According to RPBE, the V_Ta–Sn_Ta center in alpha-tantalum metal (ground-state configuration along the migration path) (remark: a rival form or path lies close; the same calculation in PBEsol missed its lab check) has a defect relaxation volume of -5.0 Å³. At the RPBE level, an In_Sc center in L12 scandium trialuminide (remark: not checked against measurements) shows a defect relaxation volume of 10.5 Å³, a formation energy sensitivity to equibiaxial tensile strain in the (001) plane, ∂E_form/∂ε of -85 meV/% and a formation energy change per unit tensile strain under [100] uniaxial stress of -35 meV/%. According to HSEsol, a Mg_Al center in corundum (aluminium oxide) (ground-state configuration in each charge state) (remark: not checked against measurements) has a V_rel (q = -1, EF = VBM) of 4.4 Å³, a relaxation volume of the defect with charge -1, electron chemical potential at the CBM of -3.6 Å³, a slope of defect formation energy vs. (001) biaxial tensile strain, charge state -1, Fermi level at VBM of -208 meV/% and a linear coefficient of E_f(ε) for uniaxial stress in the [100] direction, ε > 0 in tension, charge state -1, εF at the VBM of -73 meV/%. According to r2SCAN, a Naᵢ center in zinc-blende SiGe (ordered alloy, lowest-energy configuration along the migration path) (remark: not checked against measurements) has a V_rel (q = +1, EF = VBM) of 16.5 Å³ and a relaxation volume of the defect with charge +1, electron chemical potential at the CBM of 13.6 Å³. According to HSE06, a N_O center in monoclinic IGZO (P2/m) (no cation disorder, lowest-energy defect geometry at each charge) (remark: not checked against measurements) has an Ω_rel at q = 0 of 2.5 Å³. According to HSE06, a Nᵢ center in hexagonal gallium(III) nitride (ground-state configuration in each charge state) (remark: not checked against measurements) has a V_rel (q = -1, EF = VBM) of 12.4 Å³, a relaxation volume of the defect with charge -1, electron chemical potential at the CBM of 6.3 Å³, a slope of defect formation energy vs. (001) biaxial tensile strain, charge state -1, Fermi level at VBM of -274 meV/%, a lowest slope of formation energy vs. tensile strain among defect orientations, uniaxial stress along [100], charge -1, Fermi level at the valence band maximum of -131 meV/% and a strain coefficient of the formation energy (tension positive) for uniaxial loading along [100] with free lateral relaxation, most positive over orientations, charge -1, Fermi level at EV of -16 meV/%. At the r2SCAN level, the V_O–W_Hf center in m-hafnium dioxide (ground-state configuration in each charge state) (remark: not checked against measurements) shows a V_rel (q = -1, EF = VBM) of 0.9 Å³ and a relaxation volume of the defect with charge -1, electron chemical potential at the CBM of 0.0 Å³. According to HSE06, a Niᵢ center in hexagonal lanthanum(III) oxide (ground-state configuration along the migration path) (remark: not checked against measurements) has an Ω_rel at q = 0 of 20.6 Å³. At the r2SCAN level, F on O's site in Si2N2O (Cmc21) (in its lowest form at each charge) (remark: not checked against measurements) shows a V_rel (q = +1, EF = VBM) of -1.3 Å³, a relaxation volume of the defect with charge +1, electron chemical potential at the CBM of 9.3 Å³, a slope of defect formation energy vs. (001) biaxial tensile strain, charge state +1, Fermi level at VBM of 38 meV/% and a linear coefficient of E_f(ε) for uniaxial stress in the [100] direction, ε > 0 in tension, charge state +1, εF at the VBM of 51 meV/%. At the DD-r²SCAN level, the V_Zr–W_Hf center in monoclinic HZO (Pc) (ordered alloy, ground-state structure in each charge state) (remark: not checked against measurements) shows a V_rel (q = -3, EF = VBM) of 5.4 Å³ and a relaxation volume of the defect with charge -3, electron chemical potential at the CBM of -1.1 Å³. According to DD-r²SCAN, an Al_Mg center in rock-salt magnesia (ground-state configuration in each charge state) (remark: not checked against measurements) has a V_rel (q = +1, EF = VBM) of -3.4 Å³, a relaxation volume of the defect with charge +1, electron chemical potential at the CBM of 7.0 Å³, a slope of defect formation energy vs. (001) biaxial tensile strain, charge state +1, Fermi level at VBM of 54 meV/% and a linear coefficient of E_f(ε) for uniaxial stress in the [110] direction, ε > 0 in tension, charge state +1, εF at the VBM of 25 meV/%. At the PBEsol level, a Zr_Al center in cubic aluminum (Fm-3m) (remark: this method missed its lab check) shows a defect relaxation volume of 7.4 Å³, a formation energy sensitivity to equibiaxial tensile strain in the (111) plane, ∂E_form/∂ε of -42 meV/% and a formation energy change per unit tensile strain under [100] uniaxial stress of -11 meV/%.